Computed values

[r²SCAN+U] USmO4 in R-3m: electron density of states mass = 15 m_e, effective density of conduction states at 300 K = 1.5e+21 per cm³, distance to the next conduction band of its spin = 0.02 eV, hole mass = 5.2 m_e, hole density of states mass = 7.6 m_e, effective density of valence states at 300 K = 5.3e+20 per cm³
[r²SCAN+rVV10] Cs2PdBr2F4 in I4/mmm: electron density of states mass = 0.99 m_e, effective density of conduction states at 300 K = 2.5e+19 per cm³, distance to the next conduction band = 1.18 eV, hole mass = 1.9 m_e, hole density of states mass = 6.8 m_e, effective density of valence states at 300 K = 4.5e+20 per cm³
[r2SCAN] lithium gadolinium tetraphosphate in C2/c: electron density of states mass = 47 m_e, effective density of conduction states at 300 K = 8e+21 per cm³, distance to the next conduction band of its spin = 0.00 eV, distance to the conduction bottom of the other spin = 1.56 eV, hole mass = 23 m_e, hole density of states mass = 11 m_e
[r2SCAN] RuTlF6 in R-3m: electron density of states mass = 23 m_e, effective density of conduction states at 300 K = 2.8e+21 per cm³, distance to the next conduction band of its spin = 0.00 eV, hole mass = 2.1 m_e, hole density of states mass = 2.1 m_e, effective density of valence states at 300 K = 7.5e+19 per cm³
[r²SCAN+rVV10] C4H12Br4CuN2 in C2/c: electron density of states mass = 21 m_e, effective density of conduction states at 300 K = 2.4e+21 per cm³, distance to the next conduction band of its spin = 3.72 eV, hole mass = 7.8 m_e, hole density of states mass = 9.6 m_e, effective density of valence states at 300 K = 7.4e+20 per cm³
[r²SCAN+rVV10] CuYKBr6 in C2: electron density of states mass = 7.5 m_e, effective density of conduction states at 300 K = 5.1e+20 per cm³, distance to the next conduction band of its spin = 3.23 eV, hole mass = 24 m_e, hole density of states mass = 15 m_e, effective density of valence states at 300 K = 1.4e+21 per cm³
[r2SCAN] RbBa2ReO6 in P21/c: electron density of states mass = 1.5 m_e, effective density of conduction states at 300 K = 4.4e+19 per cm³, distance to the next conduction band = 0.00 eV, hole mass = 5.4 m_e, hole density of states mass = 8.2 m_e, effective density of valence states at 300 K = 5.9e+20 per cm³
[r2SCAN] MoNdBO6 in P2_1/c: electron density of states mass = 6.7 m_e, effective density of conduction states at 300 K = 4.4e+20 per cm³, distance to the next conduction band = 0.00 eV, hole mass = 4.6 m_e, hole density of states mass = 6.8 m_e, effective density of valence states at 300 K = 4.5e+20 per cm³
[r²SCAN+rVV10] (C8H6O4)(C4H4N2) in P-1: electron density of states mass = 8.0 m_e, effective density of conduction states at 300 K = 5.6e+20 per cm³, distance to the next conduction band = 0.04 eV, hole mass = 2.2 m_e, hole density of states mass = 4.3 m_e, effective density of valence states at 300 K = 2.2e+20 per cm³
[r2SCAN] TiPdSr2O6 in Fm-3m: electron density of states mass = 3.6 m_e, effective density of conduction states at 300 K = 1.7e+20 per cm³, distance to the next conduction band = 0.00 eV, hole mass = 2.6 m_e, hole density of states mass = 12 m_e, effective density of valence states at 300 K = 1.1e+21 per cm³
[r²SCAN+rVV10] KLiThBr6 in P-31c: electron density of states mass = 37 m_e, effective density of conduction states at 300 K = 5.7e+21 per cm³, distance to the next conduction band = 0.00 eV, hole mass = 10 m_e, hole density of states mass = 20 m_e, effective density of valence states at 300 K = 2.2e+21 per cm³
[r²SCAN+rVV10] InScPb2Br8 in P2/m: electron density of states mass = 1.3 m_e, effective density of conduction states at 300 K = 3.8e+19 per cm³, distance to the next conduction band = 0.17 eV, hole mass = 0.78 m_e, hole density of states mass = 1.9 m_e, effective density of valence states at 300 K = 6.7e+19 per cm³
[r²SCAN+U] AmCrCaO4 in P-1: electron density of states mass = 19 m_e, effective density of conduction states at 300 K = 2.1e+21 per cm³, distance to the next conduction band of its spin = 1.88 eV, distance to the conduction bottom of the other spin = 0.02 eV, hole mass = 31 m_e, hole density of states mass = 16 m_e
[r2SCAN] MgInCrS4 in Imma: electron density of states mass = 1.5 m_e, effective density of conduction states at 300 K = 4.8e+19 per cm³, distance to the next conduction band of its spin = 0.00 eV, hole mass = 1.2 m_e, hole density of states mass = 1.8 m_e, effective density of valence states at 300 K = 5.9e+19 per cm³
[r²SCAN+rVV10] hydrazine bisborane in Pc: electron density of states mass = 2.3 m_e, effective density of conduction states at 300 K = 8.8e+19 per cm³, distance to the next conduction band = 0.14 eV, hole mass = 2.5 m_e, hole density of states mass = 3.7 m_e, effective density of valence states at 300 K = 1.8e+20 per cm³
[r2SCAN] Sr3P3O10Cl in Pnma: electron density of states mass = 0.48 m_e, effective density of conduction states at 300 K = 8.3e+18 per cm³, distance to the next conduction band = 1.07 eV, hole mass = 8.3 m_e, hole density of states mass = 6.5 m_e, effective density of valence states at 300 K = 4.2e+20 per cm³
[r²SCAN+rVV10] (C4H10N2)(C6H6O2) in P-1: electron density of states mass = 6.4 m_e, effective density of conduction states at 300 K = 4e+20 per cm³, distance to the next conduction band = 0.77 eV, hole mass = 8.0 m_e, hole density of states mass = 8.8 m_e, effective density of valence states at 300 K = 6.6e+20 per cm³
[r2SCAN] TcOF2 in Pnna: electron density of states mass = 8.1 m_e, effective density of conduction states at 300 K = 5.7e+20 per cm³, distance to the next conduction band of its spin = 0.12 eV, hole mass = 2.3 m_e, hole density of states mass = 6.5 m_e, effective density of valence states at 300 K = 4.1e+20 per cm³
[r²SCAN+rVV10] C4H7AgN2O3 in C222_1: electron density of states mass = 5.1 m_e, effective density of conduction states at 300 K = 2.9e+20 per cm³, distance to the next conduction band = 0.00 eV, hole mass = 3.3 m_e, hole density of states mass = 5.1 m_e, effective density of valence states at 300 K = 2.9e+20 per cm³
[r²SCAN+rVV10] ThPo2 in P-3m1: electron density of states mass = 4.7 m_e, effective density of conduction states at 300 K = 2.6e+20 per cm³, distance to the next conduction band = 0.73 eV, hole mass = 0.85 m_e, hole density of states mass = 2.6 m_e, effective density of valence states at 300 K = 1.1e+20 per cm³
[r2SCAN] ZnAgSr2F8 in P-1: electron density of states mass = 15 m_e, effective density of conduction states at 300 K = 1.5e+21 per cm³, distance to the next conduction band of its spin = 3.22 eV, distance to the conduction bottom of the other spin = 3.18 eV, hole mass = 15 m_e, hole density of states mass = 9.7 m_e
[r2SCAN] AgGaCr2O8 in P-3: electron density of states mass = 9.5 m_e, effective density of conduction states at 300 K = 7.4e+20 per cm³, distance to the next conduction band = 0.09 eV, hole mass = 11 m_e, hole density of states mass = 24 m_e, effective density of valence states at 300 K = 2.9e+21 per cm³
[r²SCAN+U] Mn5SO12H8 in P-1: electron density of states mass = 0.47 m_e, effective density of conduction states at 300 K = 8.2e+18 per cm³, distance to the next conduction band of its spin = 0.94 eV, hole mass = 23 m_e, hole density of states mass = 9.2 m_e, effective density of valence states at 300 K = 7e+20 per cm³
[r2SCAN] Li2MgSiO4 in P21/c: electron density of states mass = 0.51 m_e, effective density of conduction states at 300 K = 9.2e+18 per cm³, distance to the next conduction band = 1.26 eV, hole mass = 5.6 m_e, hole density of states mass = 9.3 m_e, effective density of valence states at 300 K = 7.2e+20 per cm³